Calculated properties

optB88-vdW gives NiCu [No. 221] (on the lattice of IrCu) a magnetic moment of 0.1 μB/atom.
r2SCAN predicts that TiCu3Al8 [No. 21] (at 3 GPa) has a lattice parameter along the a axis of 4.964 Å, a unit-cell edge length b of 8.841 Å, a c of 8.223 Å, a ρ of 4.181 g/cm3, a mean nearest-neighbour distance of 2.524 Å and a minimum first-shell distance around Ti of 2.482 Å.
r2SCAN predicts that Cr5Co [No. 65] (remark: doubtful) has a D(E) averaged from about 0.2 eV below to about 0.2 eV above E_F of 0.523 states/eV per atom, a spin polarization near E_F of 66.07 % and a maximum local spin moment of 2.074 Bohr magnetons.
PBEsol gives YLuAl2O6 [No. 164] (+1% uniaxial strain along [1-100]) an electron effective mass of 0.38 mₑ.
HSE06 gives AgCuHgGeSe4 [Ama2] (+1.2% uniaxial strain along [100]) a D(E) averaged from about 0.4 eV below to about 0.4 eV above E_F of 0.281 states/eV per atom.
PBEsol predicts that CdZn6Te7 [No. 160] has a ΔE_f of -0.4 eV per atom.
PBEsol predicts that Fe4CoSi2 [R-3m] has an atomic volume of 11 A^3/atom.
r2SCAN gives Mn5Sn6 [No. 71] (remark: not the ground state; doubtful: it relaxed to a cell whose proportions differ from the given one's by over 8%) a ΔE_f of 0.1 eV per atom.